First-principles data

crystal, symmetry, system, theory, electron affinity [eV], observed
metacinnabar (mercury sulfide), -, "(110)-oriented surface, 4.2 Å film", r2SCAN, 4.28, -
trigonal GaAlNP, P3m1, "(112̄0)-oriented surface, 3.5 Å film", PBEsol, 3.19, -
WZ gallium arsenide, -, "(101̄0)-oriented surface, 14.0 Å film", LDA, 4.34, GaAs (F-43m): electron affinity = 4.06 eV
cubic CsRbGeF₆, F4̄3m, "(110)-oriented surface, 12.7 Å film", PBE, 2.28, -
GeSiO4, P21/c, "(001) surface, 7.1 Å film", HSE06@PBE, 3.68, -
rhombohedral cesium dichloroiodide, R3̄m, "(112̄0)-oriented surface, 6.0 Å film", PBE+D3(BJ), 3.75, -
chalcopyrite copper aluminum disulfide, -, "(110)-oriented surface, 5.6 Å film", PBEsol, 4.70, -
orthorhombic tin monoxide, Pmn2₁, "freestanding sheet, 2 layers", SCAN, 3.08, "SnO (P4/nmm): electron affinity = 3.8 eV (printed film about 4 nm thick, UPS)"